First-principles data

Formula, Space group, System, Theory, Remark, Result
rutile TiO2 with 1 Ti replaced by Al and 1 O by Cl in a supercell of 16 formula units, -, "lowest-energy configuration found, relaxed to zero stress, space group Cm", r2SCAN+rVV10, not checked against measurements; the rutile cell can't hold a distortion that may lower it, mean bond length of Ti 1.945 Å; shortest bond of Ti 1.773 Å; effective coordination number of Ti 5.6; largest displacement of Ti from its ideal site 0.43 Å; mean bond length of Al 1.901 Å; shortest bond of Al 1.854 Å
gaseous WF3(NH2), -, name: amidotrifluorotungsten, binary-encounter-Bethe (BEB) theory on Hartree-Fock orbitals with an ωB97M-V threshold, not checked against measurements; Hartree-Fock's electronic state may differ from DFT's, total electron-impact ionization cross section at 10 eV 0.129 Å²; total electron-impact ionization cross section at 12 eV 0.428 Å²; total electron-impact ionization cross section at 15 eV 0.991 Å²; total electron-impact ionization cross section at 20 eV 2.15 Å²; total electron-impact ionization cross section at 30 eV 4.94 Å²; total electron-impact ionization cross section at 50 eV 7.72 Å²
4H-SiC, P63mc, "B on Si's site next to interstitial F, 4H polytype, charge 0, Cs symmetry, local vibrational mode: the 4th highest of 4, in a phonon gap", DFT (r2SCAN), "its lab check passed, but had no case like this; the structure may be metastable in r2SCAN", isotope shift of the harmonic wavenumber (¹⁰B in place of ¹¹B at the defect's B) 8.5 cm-1
Ru(0001) with one hcp-bound O atom per four top-layer Ru atoms (2×2 periodicity), -, "O atom (in C5O5W; bonded to C, and to Ru of the surface; one of 2 alike) of reacted W(CO)6 (split into C5O5W (on Ru) and CO (on Ru)), areal coverage of 0.99 per square nanometer", r2SCAN on r2SCAN+rVV10 geometries, other products may be lower, "Bader charge of O (ground state) -1.12 e; Bader charge of O (with the core hole, counting its charge) -0.74 e; adsorbate's gain of Bader electrons with the core hole (which overstates the charge transfer) 0.86"
"Si-doped GaN (P63mc, 6.25% of Ga sites substituted, 2.7×10²¹ cm⁻³)", -, "periodic dopants in the neutral charge state, lattice vectors of the r2SCAN-relaxed undoped host, spin-orbit effects omitted", HSE06 on r2SCAN geometries, not checked against measurements, "band velocity relative to the undoped band's (corrected for the array's band folding, at the Fermi surface) 1.01; spectral weight kept by the unfolded band (at the Fermi surface) 91 %; share of the band on Si (at the Fermi surface) 2.8 %; share of the band on the replaced atom before doping (at the Fermi surface) 2.1 %"
gas-phase dissociative ionization e⁻ + MoCl5(NHtBu) → MoCl5 + NHtBu⁺ (rearranged) + 2 e⁻, -, -, r2SCAN-D4//ωB97X-D3(BJ), not checked against measurements; the neutral has a lower form, thermochemical threshold energy at 0 K 6.53 eV
amorphous InGaZnO4 with a low mass density of 5.24 g cm⁻³, -, "O atom (bonded to 2 In, 1 Ga and 1 Zn; 3.21 Å from the defect) at interstitial H (charge -1; as a hydroxyl; nearest metals Zn at 2.6 Å, In at 2.7 Å, In at 2.7 Å, Ga at 3.0 Å and Ga at 3.3 Å)", DFT (r2SCAN), "such values missed their lab check; a learned potential made the glass; metals trap two of the electrons, and in HSE06 such forms are almost never as stable as charge +1; includes a lasting rearrangement of the glass", quadrupole coupling C_Q of ¹⁷O 3.83 MHz; field-gradient asymmetry η 0.19
Ca/Si co-substituted wurtzite AlN with cation-site fractions of 16.7% Ca and 16.7% Si, -, "(0001) film, equibiaxial strain +3%, one SQS realization, cell contents Al32Ca8Si8N48", r2SCAN+rVV10, -, mean Bader charge of Al 2.48 e; mean Bader charge of Ca 1.44 e; mean Bader charge of Si 3.10 e; mean Bader charge of N -2.41 e
α-cristobalite SiO2(101) with 4.9 single silanols per nm², -, "reaction Al-O-H* + HfCl4 → Al-O-HfCl3* + HCl (next cycle's ligand exchange; following O-H* + AlMe3 → O-AlMe2* + CH4 and then O-AlMe2* + H2O → O-AlMe(OH)* + CH4 and then O-AlMe(OH)* + H2O → O-Al(OH)2* + CH4; the grafted Al is bonded to one O and one OH of the surface), 1.63 nm² cell", HSE06-D3(BJ)//r2SCAN+rVV10, not checked against measurements, "adsorption energy before reaction (negative if bound) -1.83 eV; reaction energy (from the separated reactants to the separated products) -0.47 eV; reaction energy (from the separated reactants to the separated products, at the best site found) -0.72 eV; reaction energy (from the separated reactants to the adsorbed products, before desorption) -0.73 eV; desorption energy of the gaseous product 0.26 eV"
wurtzite Al0.67Sc0.33N containing 16.7 at.% yttrium relative to total cations, -, "(0001) film, equibiaxial strain -2%, one SQS realization, cell contents Al24Sc16Y8N48", DFT-LDA, not checked against measurements, lattice constant a 3.324 Å; lattice constant c 5.054 Å
gas-phase dissociative ionization e⁻ + SnH2(iPr) → SnH(iPr)⁺ + H + 2 e⁻, -, -, r2SCAN-D4//ωB97X-D3(BJ), not checked against measurements, thermochemical threshold energy at 0 K 9.55 eV
reactant complex of the gas-phase ligand exchange NiCp2 + AlCl3 → NiCpCl + AlCpCl2, -, triplet electronic state, ωB97M-V//ωB97X-D3(BJ), not checked against measurements, enthalpy at 298 K relative to the separated reactants -36.2 kJ/mol
CH3 adsorbed on Si-terminated ZrSi2(021) (axes c < a < b), -, -, optB88-vdW//rev-vdW-DF2, the same calculation in rev-vdW-DF2 missed its lab check on binding energies, harmonic free energy of adsorption at 10 Pa (200 °C) -1.50 eV; harmonic free energy of adsorption at 10 Pa (300 °C) -1.26 eV; harmonic free energy of adsorption at 10 Pa (400 °C) -1.02 eV
bilayer of a-HfO2 on top of a-InGaZn4O7, -, Zn atom (bonded to 4 O at 1.95 to 2.06 Å; 3.2 Å from the defect's centre; 1.8 Å into the amorphous InGaZn4O7 from the interface) at an O vacancy with added 2 H (charge +4; 1.2 Å into the amorphous InGaZn4O7 from the interface) in a stack, HSE06 ΔSCF, atoms' shifts narrowly missed their lab check; one small model of the interface; includes a wider rearrangement of the stack; the passivant doesn't stay bonded at the defect, core-level Zn 2p binding-energy shift (relative to the same atom without the defect) 0.84 eV
"MeNH2 adsorbed on Si0.5Ge0.5(100)-(2×1), with one H on each dimer atom", -, associative (non-dissociative) adsorption at 0.82 nm⁻², ωB97M-V//r2SCAN+rVV10, not checked against measurements; one random arrangement of the alloy, adsorption energy (negative if bound) -0.37 eV
gas-phase dissociative electron attachment e⁻ + Cu(acac) → Cu⁻ + acac, -, acac: acetylacetonato, ωB97M-V//ωB97X-D3(BJ), not checked against measurements, thermochemical threshold energy at 0 K 2.32 eV
gaseous Al(nPr)Cl, -, name: chloro(propyl)aluminium, ωB97M-V//ωB97X-D3(BJ), not checked against measurements, vertical ionization energy 7.43 eV; vertical electron affinity 1.13 eV; adiabatic electron affinity 1.59 eV; anion vertical detachment energy 1.90 eV
hydroxylated m-ZrO2(-111) with 4.5 × 10¹⁴ bridging OH/cm², -, "reaction O-H* + RuO4 → O-RuO3(OH)*, 10 Pa gas pressure, 1.33 nm² cell", transition-state theory on rev-vdW-DF2//r2SCAN+rVV10, this method missed its lab check on sticking probabilities; includes a rearrangement of the surface, "Arrhenius activation energy of the reaction from the adsorbed state (250 °C) 0.86 eV; log10 of the rate constant of the reaction from the adsorbed state in s⁻¹ (250 °C) 5.0; log10 of the forward rate per site in s⁻¹, ignoring the reverse reaction (250 °C) 1.4"
polar Pca2₁ phase of Hf0.5Zr0.5O2 with 3.12 cat.% Si, -, "mechanically free, single Zr16Hf15SiO64 SQS, monodomain, long axis as 1, polarization as 3, sign of P taken from the fluorite reference", DFT (r2SCAN), not checked against measurements, "piezoelectric constant d33 -1.1 pm/V; piezoelectric constant d31 -3.8 pm/V; piezoelectric constant d32 -2.4 pm/V; piezoelectric constant d15 -2.7 pm/V; piezoelectric constant d24 8.4 pm/V; piezoelectric constant d33,f of a clamped film (along c) -3.01 pm/V"
gas-phase reaction Li(guan) → Li + guan, -, "guan: N,N'-diisopropyl-2-dimethylamidoguanidinato", PBE0-D3(BJ), not checked against measurements, bond dissociation enthalpy at 298 K 344.7 kJ/mol; reaction entropy at 298 K and 1 bar 133 J/(mol K)
molybdenum, Im-3m, "tensile loading in the [111] direction, uniaxial stress state", DFT (r2SCAN), -, "transverse strain (perpendicular to the load and to [1-10], at 1% tensile strain) -0.3 %; transverse strain (perpendicular to the load and to [1-10], at 2.5% tensile strain) -0.8 %; transverse strain (perpendicular to the load and to [1-10], at 5% tensile strain) -1.6 %; transverse strain (perpendicular to the load and to [1-10], at 7.5% tensile strain) -2.3 %; transverse strain (perpendicular to the load and to [1-10], at 10% tensile strain) -3.0 %; transverse strain (perpendicular to the load and to [1-10], at 12.5% tensile strain) -3.7 %"
gas-phase dissociative electron attachment e⁻ + Ta(NMe2)3 → Ta(NMe2)2⁻ + NMe2, -, -, PBE0-D3(BJ)//ωB97X-D3(BJ), not checked against measurements, thermochemical threshold energy at 0 K 3.52 eV
"the aqueous conversion of [Ta(NH2O)(OH)4(H2O)] (distorted pentagonal bipyramidal, singlet, ligand bound by 1 O on N and 1 amine N) to [Ta(NH2OH)(OH)5] (octahedral, singlet, ligand bound by 1 amine N, protonated at O on N)", -, "balanced by liquid water; ligand, in any protonation state: hydroxylamine", r2SCAN-D4/SMD//B3LYP-D4 with no outer waters, not checked against measurements, standard Gibbs energy change at 25 °C 18.6 kJ/mol
initially bare TiN(100) with 5.6 × 10¹⁴ N cm⁻² replaced by O, -, "reaction N(surface) + H2O(g) + 1/2 H2(g) → O(surface) + NH3(g), in-plane supercell area: 0.71 nm2", rev-vdW-DF2//r2SCAN+rVV10, not checked against measurements, mean reaction energy (from zero up to this coverage) -0.43 eV; mean reaction energy (from 2.8 per nm² up to this coverage) -0.35 eV